DFT results

| crystal | space group | case | theory | remark | result | expt. |
|---|---|---|---|---|---|---|
| H2O | P4_2nm, no. 102 | +3.6% [001] uniaxial strain, lateral dimensions fixed | GLLB-SC | doubtful | hole mass (harmonic mean over directions) 2.350 m_e | - |
| Na3AsS4 | P-43m, no. 215 | - | SevenNet-l3i5 (machine-learned potential) | without LO-TO splitting | top optical phonon 385 cm⁻¹ | - |
| MgCd3Se4 | Amm2 | +3% uniaxial strain along [100], other dimensions held | MACE-MPA-0+D3(BJ) (machine-learned potential) | - | energy relative to the unstrained cell 5.221 meV/atom; uniaxial stress, positive in tension 1.945 GPa | - |
| CoPd3Ni2Si3 | I-4m2, no. 119 | under 3 GPa pressure | DFT-r2SCAN | - | density of states within about 0.2 eV of the Fermi level 0.618 states/eV per atom | - |
| Mn3Ge | Pm-3n, no. 223 | +2% [001] uniaxial strain | RPBE | - | net moment 0.64 μB per atom | unstrained Mn3Ge (D0_22, I4/mmm): saturation moment per atom 0.23 μB (298 K, composition Mn3.4Ge) |
| MoCr2Si6 | C222 | +0.5% biaxial strain in the (001) plane | DFT-PBE | - | energy relative to the unstrained cell 0.736 meV/atom; mean in-plane stress, positive in tension 1.984 GPa | - |
| Hg2STe | P6_3mc, no. 186 | - | DFT-PBEsol | - | density 7.774 g/cm³; mean distance to the nearest neighbour 2.618 Å; lattice constant a 4.382 Å; lattice constant c 14.41 Å; mean distance from the Hg site to its 4 nearest neighbours 2.695 Å | - |
| Lu12Fe3In2 | I4/mmm, no. 139 | - | DFT-PBE | - | energy of formation -0.21 eV per atom | - |
| SrCaHf2O6 | P4/mmm, no. 123 | - | vdW-DF-cx | - | volume 13.8 Å³ per atom | - |
| NdSe | Fm-3m, no. 225 | fixed NdTe cell | DFT-HSE06 | - | largest spin moment on one atom 3.180 μB | unstrained NdSe (cubic, Fm-3m): ordered moment 1.57 μB (for Nd, 4.2 K) |
| MnHfO3 | R3c, no. 161 | - | DFT-r2SCAN | not the ground state | net moment 1.00 μB per atom | - |
| GaAlN2 | P4/mmm | - | WC | - | volume 8.9 Å³ per atom | - |